Simulation summary

1. Ca(VO)2(PO4)2 in Fdd2: r2SCAN+U (remark: the magnetic order is undecided) net magnetic moment 0.13 μB/atom
2. chalcopyrite cadmium germanium diarsenide: r2SCAN+rVV10 net magnetic moment 0.00 μB/atom
3. Mg6SeS5 in C2/m: r2SCAN net magnetic moment 0.00 μB/atom
4. V2RuB2 in P4/mbm: r2SCAN (remark: the magnetic order is undecided) net magnetic moment 0.14 μB/atom